Computed values

compound & theory & remark & reaction enthalpy ΔHr (298 K) [kJ/mol] \\
\hline
gas-phase formation of Ga(CH3)3 and Al(C2H5)(CH3)2 from Ga(C2H5)(CH3)2 and Al(CH3)3 via ligand exchange & CCSD(T)//ωB97X-D3(BJ) & not checked against measurements & 4.8 \\